Calculated properties

4H-silicon carbide (P6$_3$mc), carbon-on-silicon antisite adjacent to aluminum at the silicon position (C$_\text{Si}$–Al$_\text{Si}$), 4H polytype, charge 0, spin 1/2, on the quasi-cubic site of Si and the quasi-cubic site of Si, about C1 symmetry, nucleus: Si with 4 C at 1.86 to 1.94 Å, 1.94 Å from the atom with the most spin by PBEsol on HSE06 geometries (remark: the isotropic part lacks core polarization) -> isotropic ²⁹Si hyperfine coupling a 11.5 MHz, axial ²⁹Si hyperfine coupling b (A∥ = a + 2b) -0.23 MHz
silicon, tin at a substitutional site adjacent to sulfur at a substitutional site (Sn$_\text{Si}$–S$_\text{Si}$), charge +1, spin 1/2, about C3v symmetry, nucleus: Si with 4 Si at 2.35 to 2.37 Å, 3.76 Å from the atom with the most spin, mean of 6 alike by DD-PBE0 on HSE06 geometries (remark: probably depends on the cell's size; the isotropic part lacks core polarization) -> isotropic ²⁹Si hyperfine coupling a -13.8 MHz, axial ²⁹Si hyperfine coupling b (A∥ = a + 2b) -0.81 MHz